Simulation summary

Formula; System; Functional; Remark; ¹⁷O quadrupolar coupling constant C_Q [MHz]; EFG tensor asymmetry
amorphous InGaZnO4 of low density (5.24 g/cm³); "O atom (bonded to 3 Ga; 3.61 Å from the defect) at interstitial H (charge -1; as a hydroxyl; nearest metals In at 2.6 Å, In at 2.6 Å, Ga at 2.7 Å, Ga at 2.8 Å and In at 2.8 Å)"; r2SCAN meta-GGA; "such values missed their lab check; a learned potential made the glass; metals trap two of the electrons, and in HSE06 such forms are almost never as stable as charge +1"; 4.60; 0.47